formula; symmetry; case; theory; remark; result
β-Si3N4; P63/m; Se on N's site, on the N site with 3 Si neighbours at a mean 1.74 Å, net spin 1 μB at charge -2 and 0 μB at charge -3; HISS; "it has rearranged away from the named sites; one charge is never the lowest (negative U); such values missed their lab check"; "reorganization energy in charge state -2, from the optimized geometry of charge state -3 1.56 eV; reorganization energy in charge state -3, from the optimized geometry of charge state -2 1.15 eV"
ZnO; -; point defect Pd_Zn, M_tot = 3 μ_B at q = +1, M_tot = 2 μ_B at q = 0; DD-r²SCAN; such barriers missed their lab check, and real ones can be far lower; "electron capture barrier from Marcus theory (initial charge state +1) 0.32 eV; ΔE_b for hole capture, q = 0 (classical, from potential energy curves along the configuration coordinate) 0.19 eV; Marcus barrier height for hole trapping at the defect with charge 0 0.13 eV"
amorphous In-Ga mixed oxide with a molar In-to-Ga ratio of 3:1; -; "In atom (bonded to 6 O; 3.58 Å from the defect) at interstitial H (charge +1; as a hydroxyl; nearest metals In at 2.7 Å, In at 2.8 Å, In at 2.8 Å, In at 3.0 Å and In at 3.0 Å)"; r2SCAN; "such values missed their lab check, which had only other elements; a learned potential made the glass; includes a lasting rearrangement of the glass; the sign means little, as η is near 1"; "¹¹⁵In nuclear quadrupole coupling constant (C_Q) 204 MHz; quadrupolar asymmetry 0.91"
hydroxyl-covered α-Al₂O₃(0001) surface bearing 15.3 bridging OH groups nm⁻²; -; reaction O-H* + InMe3 → O-InMe2* + CH4 (first ligand exchange), slab model with a 1.37 nm² lateral cell; transition-state theory on ωB97M-V//r²SCAN+rVV10; r2SCAN+rVV10 missed its lab check on barriers; "log10 of the reaction rate per free site in s⁻¹ from the gas at 1 Torr and 200 °C 0.6; log10 of the reaction rate per free site in s⁻¹ from the gas at 1 Torr and 300 °C 0.4; log10 of the reaction rate per free site in s⁻¹ from the gas at 1 Torr and 400 °C 0.2; base-10 logarithm of the rate constant (s⁻¹) at 100 °C, with the adsorbed state as the initial state -1.5; base-10 logarithm of the rate constant (s⁻¹) at 200 °C, with the adsorbed state as the initial state 1.5; base-10 logarithm of the rate constant (s⁻¹) at 300 °C, with the adsorbed state as the initial state 3.5"
aqueous [Cu(C3H4N2)2]⁺; -; "linear, singlet, ligand bound by 2 ring N, protonated at ring N ×2; ligand, in any protonation state: pyrazole"; B3LYP-D4/C-PCM with no outer waters; -; harmonic frequency of the highest-energy normal mode 3600 cm-1
aluminum-doped 3C-SiC (F-43m) with [Al_Si] = 7.6×10²⁰ cm⁻³ (1.56% of that sublattice); -; periodic neutral impurities, r2SCAN lattice of the undoped host, spin-orbit coupling neglected; LAK on r²SCAN geometries; not checked against measurements; "carrier group velocity at the Fermi surface divided by that of the pristine host band, corrected for the array's zone folding 0.90; fraction of spectral weight remaining in the unfolded band at the Fermi surface (FS) 84 %; Al-projected weight of the band at E_F 2.3 %; band weight on replaced host atom (undoped, at FS) 0.4 %"
clean Ru(0001) surface; -; "reaction Hf(MeCp)2Me(OMe) → C14H19HfO* + H* (by C-H scission; Hf(MeCp)2Me(OMe) = methoxo(methyl)bis(methylcyclopentadienyl)hafnium) at a full inhibitor layer of pyridine (bound by pyridine → pyridine*; 2.5 per nm²), less one molecule per cell,, 1.57 nm² of surface per supercell"; r²SCAN+rVV10; not checked against measurements; energy of the adsorbed products relative to the separated reactants -2.15 eV
hydrogen interstitial (H_i) in a-In-Ga-Zn-O with In:Ga:Zn = 2:1:3; -; sample average; HISS + transition-state theory with r²SCAN prefactors; "a learned potential made the glass; the activation energy is too high, to judge by measurements"; E_a of defect diffusion in charge state +1, 100–400 °C 1.39 eV
electron-induced ion-pair dissociation of gaseous IrCl(CO)₃ into CO⁺ and IrCl(CO)₂⁻; -; -; PBE0-D3(BJ)//ωB97X-D3(BJ); not checked against measurements; reaction threshold energy from thermochemistry at 0 K 13.46 eV
monoclinic ZrO₂(1̄11), hydroxylated (4.5 bridging OH per nm²); -; "reaction O-H* + HfCl4 → O-HfCl3* + HCl at a full inhibitor layer of trimethoxy(propyl)silane (bound by Si(nPr)(OMe)3 + H* → SiC5H13O2* + CH4O; 2.3 per nm²), 1.33 nm² of surface per supercell"; r²SCAN+rVV10; other bonds change too; "reacting H-Cl distance at the transition state 1.34 angstrom; reacting Hf-O distance at the transition state 2.11 angstrom; reacting O-H distance at the transition state 1.74 angstrom; reacting Hf-Cl distance at the transition state 2.69 angstrom"
hydrogen interstitial (H_i) in a-In-Ga-Zn-O with In:Ga:Zn = 10:1:1; -; independent structural model 5 with 177 atoms; HSE06 + transition-state theory with r²SCAN prefactors; "a learned potential made the glass; the activation energy is too high, to judge by measurements"; "E_a of defect diffusion in charge state +1, 100–400 °C 1.33 eV; log₁₀(D₀ / cm² s⁻¹) for charge state +1, 100–400 °C -1.2"
molybdenum (110) (clean starting surface, added chlorine coverage 3.6 nm⁻²); -; recoil ejection of Cl from the surface, topmost Cl, bonded to 3 Mo atoms of the slab, initial velocity along the outward normal, 0.84 nm² supercell, T = 0 K; r²SCAN molecular dynamics; not checked against measurements; "estimated outward kinetic energy of the ejected Cl atom after a recoil of 4.735 eV 0.15 eV; estimated outward kinetic energy of the ejected Cl atom after a recoil of 6.561 eV 2.01 eV"
α-cristobalite SiO2(101) with 4.9 single silanols per nm²; -; "reaction O-AlMe2* + NH3 → O-AlMe(NH2)* + CH4 (co-reactant's ligand exchange; following O-H* + AlMe3 → O-AlMe2* + CH4; the grafted Al is bonded to one O and one OH of the surface), 1.63 nm² cell"; ωB97M-V//r²SCAN+rVV10; r2SCAN+rVV10 missed its lab check on barriers; "E_a (relative to the adsorbed state) 1.04 eV; transition state energy with respect to the isolated reactants 0.08 eV; energy barrier of the reverse surface reaction, from adsorbed products 0.64 eV"
baddeleyite-type HfO₂; -; point defect Fᵢ, net spin moment: 1 μB for charge 0, 0 μB for charge -1, metastable defect configuration for charge -1; HISS; -; "configuration coordinate displacement ΔQ for the 0/-1 transition 4.22 amu^½ Å; maximum atomic displacement between charge states 0 and -1 0.31 angstrom"
Ta-terminated rock-salt TaN(111) barrier layer of 3 atomic planes between bcc W(110) leads; -; films in order from the bottom, supercell of 6/5/6 surface cells, strained ≤ 1.3% to match, close-packed rows of each film at 19° then 19° to those of the film below; RPBE; "the same calculation in r2SCAN missed its lab check; an idealized interface"; W_ad between the TaN and the upper W 4.85 J/m^2
the gas-phase dissociation RuOF2⁻ → RuF2 + O⁻; -; -; ωB97M-V//ωB97X-D3(BJ); "not checked against measurements; unsure, as CCSD(T) disagrees"; E_diss at 0 K 5.16 eV
B1-phase AlN with Zn occupying 6.25% and W occupying 2.08% of cation sites; -; fully relaxed, single Al₄₄Zn₃WN₄₈ SQS; r²SCAN+rVV10; the same calculation in HSE06 missed its lab check; calculated energy gap (counting any defect levels) 1.52 eV
IrCp(CO)2 adsorbed on Ir(211); -; -; rev-vdW-DF2; "this method missed its lab check on binding energies; a pose with a barely broken bond is lower; some starts fell apart, so it may be short-lived"; "ΔG of adsorption at 200 °C and a pressure of 10 Pa, harmonic adsorbate model -3.45 eV; ΔG of adsorption at 300 °C and a pressure of 10 Pa, harmonic adsorbate model -3.14 eV; ΔG of adsorption at 400 °C and a pressure of 10 Pa, harmonic adsorbate model -2.83 eV"
MoSi2; I4/mmm; C11b structure, in compression along [100], other stresses relaxed; r2SCAN; "not checked against measurements; in r2SCAN an instability sets in before the peak"; "first-peak true compressive stress of the perfect crystal 57.1 GPa; engineering compression strain ε_peak corresponding to the peak stress 15.1 %; ideal strength normalized by Young's modulus 0.149"
amorphous Si₂₈B₂₄N₅₄C₈H₁₀ cell representing SiBCN with 8 at.% H; -; reaction Si-C + H2O → Si-OH + H-C of one molecule with one Si-C bond, for a single 1.82 Å bond selected for its low transition-state energy, attacked Si coordinated by 3 N and 1 C, leaving C by 1 B and 2 Si at 106° and 133° to that bond; r²SCAN on r²SCAN+rVV10 geometries; "barely checked against measurements; the glass is a bond-switching model; other bonds change too; this glass's gap and easiest reactions may be those of defects; probably about 0.2 eV too low, to judge by coupled cluster on molecules; the attacked bond doesn't fully break"; transition-state energy above the molecule's lowest state beside the bond 0.72 eV
beta-Ga₂O₃; C2/m, no. 12; point defect Ni_Ga, charge 0, spin 1/2, on the Ga site with 6 O at a mean 2.00 Å, about C1 symmetry, nucleus: Ga with 6 O at 1.90 to 2.12 Å, 3.04 Å from the atom with the most spin; HSE06; -; "⁶⁹Ga quadrupolar coupling constant C_Q 13.7 MHz; η_EFG 0.50; net spin within the atom's Voronoi cell 0.000 electrons; site-projected net spin of s character (PAW sphere) -0.001 electrons"
polar orthorhombic (Pca21) Hf0.5Zr0.5O2 with Al on 6.25% of the cation sites, compensating vacancies on 1.56% of the O sites and uncompensated vacancies on 3.12% of the O sites; -; stress-free, one quasi-random Hf15Zr15Al2O61 cell; r²SCAN+rVV10; -; "mean Born effective charge on Al atoms 3.43 e; mean Born effective charge on Hf atoms 5.17 e; mean Born effective charge on Zr atoms 5.09 e; mean Born effective charge on O atoms -2.63 e"
gaseous Re(OH)3; -; name: trihydroxorhenium; ωB97M-V//ωB97X-D3(BJ); -; "Re 5d weight in the hole orbital created by vertical ionization 65 %; Re 6s weight in the hole orbital created by vertical ionization 32 %; r_rms of the orbital vacated on vertical ionisation 1.4 angstrom"
silicon on Mo sites in the tetragonal MoSi₂(110) / Ti-terminated TiN(111) coincidence interface; -; antisite areal density 1/0.71 nm⁻², 4:9 coincidence-site supercell, twisted by 0.1°, with 0.9% and 0.6% strain on TiN; r2SCAN; "this method missed its lab check; an idealized interface, with no sites tried inside the TiN; the conductor would break within itself first"; "per-antisite change in the ideal work of separation (Rice–Wang), TiN fracture surface, negative if embrittling -0.48 eV; areal change in work of separation, antisite atom on the TiN fracture surface -0.11 J/m^2"
t-ZrO₂:Gd (P42/nmc) with 6.25% Gd on the cation sublattice and 1.56% charge-compensating V_O on the O sublattice; -; on a (001) polar-phase template at +1% epitaxial strain, in its own energetically favored orientation, one Zr₃₀Gd₂O₆₃ quasirandom configuration; r2SCAN; "the same calculation in r2SCAN+rVV10 missed its lab check; the tetragonal cell has distorted in this method"; ΔE relative to the polar Pca2_1 film 12.8 meV per formula unit
adsorbed TaBr₅ on Si-terminated TaSi₂(101̄2); -; -; rev-vdW-DF2; "this method missed its lab check; some starts fell apart, so it may be short-lived"; "chemisorption or physisorption energy (negative if bound) -2.17 eV; ΔE_f (vs. Ta(s), HBr(g), H₂(g)) -6.09 eV"
junction with 4 atomic layers of NaCl-type TaC(001) between two hcp Ru(0001) electrodes; -; films in order from the bottom, supercell of 5/3/5 surface cells, strained ≤ 2.5% to match, close-packed rows of each film at 14° then 14° to those of the film below; r²SCAN + Landauer transport; "this method missed its lab check on sharp joins of pure metals; an idealized interface; a lower structure may exist"; "resistance–area product (RA) 1.71 fΩ m²; mean electron reflectance 74.6 %; Landauer G/A 0.4358 ×10¹⁵ S/m²"
amorphous InGaZnO₄ quenched at 270 K/ps; -; "O atom (of a hydroxyl; neighbours Zn at 1.97 Å (which has 4 O), In at 2.29 Å (6 O), In at 2.50 Å (6 O); H at 0.987 Å; 0.99 Å from the defect) at interstitial H (charge -1; as a hydroxyl; nearest metals Zn at 2.2 Å, Zn at 2.3 Å, In at 2.5 Å, In at 2.6 Å and In at 2.7 Å)"; HSE06 ΔSCF on r²SCAN geometries; "a learned potential made the glass; metals trap two of the electrons, and in HSE06 such forms are almost never as stable as charge +1; includes a lasting rearrangement of the glass; without the cell's charged background, about 0.2 eV higher per unit of positive charge"; O 1s binding energy relative to the average for oxygen in the defect-free film 1.08 eV
TaCr2; P63/mmc; r2SCAN structure; r²SCAN with spin–orbit coupling + Boltzmann transport with a constant mean free path; "the same calculation in r2SCAN missed its lab check; the mean Hall coefficient's sign depends on the scattering that is assumed"; "weak-field ordinary Hall coefficient at 295 K with the magnetic field along the a axis -0.449 ×10⁻¹⁰ m³/C; ordinary Hall coefficient R_0 in the low-field limit (T = 295 K, H ∥ c, negative for electrons) 1.26 ×10⁻¹⁰ m³/C; direction-averaged initial slope dρ_H/dB of the ordinary Hall resistivity at 295 K (negative if electron-like) 0.122 ×10⁻¹⁰ m³/C"
SiPh(OMe)3 adsorbed on Si(100)-(2×1), with one H on each dimer atom; -; molecular adsorbate, areal density 0.42 nm⁻²; r²SCAN+rVV10; not checked against measurements; E_slab+ads − E_slab − E_ads,free -0.51 eV
Cl-covered Si(001)-2×1; -; reaction GeCl2(g) + Cl* → GeCl3* (insertion in a surface bond) at a surface Ge atom next to Si, 2.36 nm² cell; r²SCAN+rVV10; -; "change in outward dipole moment per cell from the initial surface to the transition state -0.24 e Å; transition-state Hirshfeld charge of the reacting chlorine atom -0.11 e; change in the cell's outward dipole (with the products adsorbed, from the surface before the step) -0.05 e Å"
AlOs; Pm3̄m, no. 221; point defect Cᵢ, lowest-energy site, C coordinated by 2 Al and 4 Os, C referenced to diamond; r²SCAN+rVV10 on rescaled r²SCAN geometries; not checked against measurements; E_sol (no ZPE) 1.58 eV